First-principles data

| crystal | system | theory | remark | harmonic wavenumber [cm-1] |
|---|---|---|---|---|
| SiO2(101) (α-cristobalite, 4.9 single silanols/nm²) | band of the skeletal bend at CH bonded to two C and Ir (mixed with the rock of CH2 bonded to two C; the highest in wavenumber of 4 such; one mode per cell) at the reacting site after the step O-H* + Ir(MeCp)(chd) → O-Ir(chd)* + MeCpH (chd = 1,3-cyclohexadiene), slab model with a cell area of 1.6 nm² | rev-vdW-DF2 | such values missed their lab check in r2SCAN+rVV10; the product may have lower forms | 997 |